GaN (000-1) contacted by ScB2 / DFT-r2SCAN / interfacial energy per unit area (γ_int) 0.11 J/m²
trigonal Ge2As2Te5 (0001)/apatite Ca5P3O12F (11-20) stack / r2SCAN+rVV10 with HSE06 band edges / band offset VBM(Ge2As2Te5) − VBM(Ca5P3O12F) 2.79 eV / band offset CBM(Ge2As2Te5) − CBM(Ca5P3O12F) -4.31 eV
B35 CoSn (10-10) deposited on cubic TiC (100) / r2SCAN+rVV10 / ideal work of separation (W_sep) 2.33 J/m² / minimum interfacial distance 1.79 angstrom / ΔΦ (CoSn relative to TiC) -0.10 eV
P-4m2 Ga2AsP(100) [zincblende (110)] on Pnnm InS(100) / r2SCAN+rVV10 with HSE06 band edges / band offset VBM(Ga2AsP) − VBM(InS) 1.71 eV / band offset CBM(Ga2AsP) − CBM(InS) 1.58 eV
fcc Cu (100) deposited on cubic ScN (100) / r2SCAN+rVV10 (remark: this method failed a lab check: work of separation) / ideal work of separation (W_sep) 1.57 J/m²
BeTe (001) contacted by IrSn / DFT-r2SCAN / interfacial energy per unit area (γ_int) 0.82 J/m²
tetragonal BaSe3 (100) deposited on rhombohedral Ga2O3 (0001) / r2SCAN+rVV10 / ideal work of separation (W_sep) 0.83 J/m² / minimum interfacial distance 2.38 angstrom / interface dipole (ID) 1.26 eV
interface of Ga0.5In0.5As with AlSb0.5625As0.4375 grown on InP(001) / HSE06+SOC / band offset CBM(AlAs0.4375Sb0.5625) − CBM(In0.5Ga0.5As) 0.858 eV / band offset VBM(In0.5Ga0.5As) − VBM(AlAs0.4375Sb0.5625) -0.031 eV / computed energy gap of Ga0.5In0.5As 0.652 eV / computed energy gap of AlSb0.5625As0.4375 1.480 eV
Tb on CdS(10-10) / r2SCAN with HSE06 band edges (remark: this method failed a lab check: a barrier's change between two contacts on one III–V crystal; this method failed a lab check: a barrier's change between two nitrides or other such compounds on Si or Ge; 4f levels left out) / electron Schottky barrier -0.37 eV / hole Schottky barrier 2.53 eV
interface of In0.875Al0.125As0.8125Sb0.1875 with Ga0.1875In0.8125As grown on GaSb(001) / HSE06+SOC / band offset CBM(In0.8125Ga0.1875As) − CBM(In0.875Al0.125As0.8125Sb0.1875) -0.171 eV / band offset VBM(In0.875Al0.125As0.8125Sb0.1875) − VBM(In0.8125Ga0.1875As) 0.031 eV / computed energy gap of In0.875Al0.125As0.8125Sb0.1875 0.362 eV / computed energy gap of Ga0.1875In0.8125As 0.221 eV
3C-SiC (100) contacted by ReO3 / DFT-r2SCAN / interfacial energy per unit area (γ_int) -2.03 J/m²
TiN (110)/phosphorene monolayer contact / r2SCAN+rVV10 (remark: the sheet didn't stay whole) / unrelaxed work of separation W_sep 1.814 J/m² / height of the monolayer above the substrate surface 2.452 angstrom / work function Φ of the contact 3.061 eV / vacuum level change (sheet-covered minus bare surface) 1.329 eV
AlGaN2 (000-1) contacted by Yb / r2SCAN with HSE06 band edges (remark: this method failed its lab check) / electron Schottky barrier 1.52 eV / hole Schottky barrier 2.67 eV
hexagonal Nb2AlC (0001) deposited on trigonal CaCd2Sb2 (0001) / r2SCAN+rVV10 (remark: this method failed a lab check: work of separation) / ideal work of separation (W_sep) 2.50 J/m²
paratellurite-type TeO2 (100)–W (110) interface / r2SCAN+rVV10 (remark: the interface didn't stay intact; this method failed its lab check) / separation work 3.66 J/m² / work of adhesion (capped at twice the metal surface energy) 3.66 J/m² / contact angle 94 degrees
orthorhombic Si2CN4 (100) deposited on orthorhombic Sn2S3 (001) / r2SCAN+rVV10 / ideal work of separation (W_sep) 0.48 J/m² / minimum interfacial distance 2.20 angstrom / interface dipole (ID) -0.17 eV
film of fcc Cu (100) on orthorhombic RuAs2 (101) / r2SCAN+rVV10 with HSE06 band edges (remark: this method failed a lab check: a barrier's change between two metals on one substrate) / electron Schottky barrier 0.53 eV / hole Schottky barrier 0.47 eV
P in place of Si at the interface of NiSi2(110) on Si(110), 0.8×10¹⁴ per cm² / DFT-r2SCAN (remark: a nearly equal site gives another shift; an idealized interface; this method failed its lab check) / interfacial segregation energy (Si bulk reference) -0.51 eV / ΔE_seg (NiSi2 bulk → interface) -0.81 eV / change in n-type Schottky barrier height (doped − undoped) -0.15 eV
β-Ga2O3 (100) contacted by ScP / r2SCAN with HSE06 band edges (remark: this method failed its lab check) / electron Schottky barrier 0.02 eV / hole Schottky barrier 4.17 eV
a-Ga0.8La0.2O1.5 deposited on 4H-SiC / r2SCAN with hybrid band edges (remark: a learned potential made the glass; this method failed a lab check: barrier for electrons) / band offset CBM(Ga0.8La0.2O1.5) − CBM(4H-SiC) -0.463 eV
orthorhombic CaCl2 (110)/SiO2 (100) [I-42d] stack / r2SCAN+rVV10 with HSE06 band edges / band offset VBM(CaCl2) − VBM(SiO2) 1.64 eV / band offset CBM(CaCl2) − CBM(SiO2) 0.86 eV
6H-SiC (000-1) contacted by Ni4B3 / r2SCAN with HSE06 band edges (remark: this method failed its lab check) / electron Schottky barrier 0.92 eV / hole Schottky barrier 1.99 eV
layered hexagonal MgMoN2 (0001) deposited on tetragonal TbPO4 (110) / r2SCAN+rVV10 / ideal work of separation (W_sep) 1.14 J/m² / minimum interfacial distance 1.99 angstrom / interface dipole (ID) 1.12 eV
F-43m GaAs(110) on F-43m GaP(110) / r2SCAN+rVV10 / ideal work of adhesion 1.91 J/m² / minimum distance across the interface 2.34 angstrom / interfacial dipole step Δ_dip -0.06 eV